{"formula": "Sn2S5", "sg": "C2/m", "xc": "PET-MAD-S 1.6 (machine-learned potential)", "shear modulus (Hill average) [GPa]": 10.49, "Young's modulus (Hill average) [GPa]": 25.47, "Poisson's ratio (Hill average)": 0.214, "longitudinal speed of sound in a polycrystal [km/s]": 2.931, "transverse speed of sound in a polycrystal [km/s]": 1.769, "elastic Debye temperature [K]": 191.4}
{"formula": "BaIn4Ge2Si", "sg": "P4/mmm", "xc": "DFT-r2SCAN", "density of states within about 0.2 eV of the Fermi level [states/eV per atom]": 0.362}
{"formula": "K3AlP2", "sg": "Ibam", "case": "+0.8% biaxial strain in the (001) plane", "xc": "DFT-r2SCAN", "remark": "doubtful", "mean electronic relative permittivity": 5.264, "long-wavelength refractive index (mean over directions)": 2.294}
{"formula": "NbIrCo", "sg": "P6_3/mmc", "case": "pressure: 8 GPa", "xc": "PET-OMAD-S (machine-learned potential)", "remark": "without LO-TO splitting", "highest zone-center phonon [cm-1]": 269}